## AlClI$_3$(a) → AlI$_3$(a) + Cl(a) on CoAl(110)-Al/Co
RPBE//rev-vdW-DF2 results
remark: a lower path, on which other bonds change too, may exist; the saddle is mainly another motion than the bond's breaking
E$_{TS}$ − E$_{IS}$, with the adsorbed reactant as initial state: 0.51 eV

## amorphous ternary oxide containing indium and gallium in a mole ratio of 1 to 2, H atom (neighbours Ga at 2.11 Å (which has 4 O); nearest O at 2.28 and 2.28 Å) with the most spin in its sphere at interstitial H (charge 0; as H on metal; nearest metals Ga at 2.1 Å, Ga at 2.5 Å, In at 2.5 Å, Ga at 2.6 Å and Ga at 3.1 Å)
DFT (r2SCAN) results
remark: a learned potential made the glass; this form is never the stable one in HSE06
s-channel spin population in the atom's projector augmented-wave sphere: 0.324 electrons

## the reaction CH3I* → CH3* + I* on Si-terminated IrSi(011) (axes b < a < c)
harmonic transition-state theory on rev-vdW-DF2 results
remark: this method missed its lab check on barriers
log10(k$_f$/s⁻¹) at 200 °C: 6.9
log10(k$_f$/s⁻¹) at 300 °C: 7.8
log10(k$_f$/s⁻¹) at 400 °C: 8.5
log10 of the reverse rate coefficient in s⁻¹ per surface site at 300 °C, for unit coverages of the reacting species: -6.6
log10 of the reaction probability per incident gas molecule at 300 °C: -2.1

## gas-phase dissociative electron attachment e⁻ + SiH(NEt2) → Si(NEt2) + H⁻
B2GP-PLYP-D3(BJ)//ωB97X-D3(BJ) results
remark: not checked against measurements
reaction threshold energy from thermochemistry at 0 K: 2.62 eV

## amorphous SiO2 between W(110) electrodes with 1.8 more O per nm², W atom (bonded to 3 O at 2.17 to 2.25 Å and 8 W at 2.71 to 3.22 Å; in the electrode's outer plane) in a stack
PBEsol ΔSCF on r2SCAN geometries results
remark: atoms' shifts narrowly missed their lab check; one small model of the interface; the stack has a lower, rebuilt form
tungsten 4f7/2 photoelectron binding energy E$_b$ below the Fermi level, calibrated to one experimental reference line: 31.74 eV
ΔE$_B$(W 4f) relative to the mean line inside the electrode: 0.59 eV
W 4f BE shift due to initial-state effects, relative to the average BE inside the electrode: 0.74 eV
W 4f ΔBE (screening contribution, vs. electrode-interior average): -0.15 eV

## elementary step CH$_2$C* + O* → CHC* + OH* on Ir(211)
r2SCAN+rVV10//rev-vdW-DF2 results
remark: not checked against measurements
reaction energy with each species adsorbed separately: -0.44 eV

## gas-phase reaction e + GeHF$_2$Cl → GeF$_2$Cl + H⁺ + 2e
PBE0-D3(BJ)//ωB97X-D3(BJ) results
remark: not checked against measurements
reaction threshold energy from thermochemistry at 0 K: 16.99 eV

## gas-phase reaction Hf(N(CH3)2)4 → Hf(CH3NCH2)(N(CH3)2)2 + HN(CH3)2
r2SCAN-D4//PBE0-D3(BJ) results
remark: not checked against measurements
molar reaction enthalpy at 298 K: 251.8 kJ mol⁻¹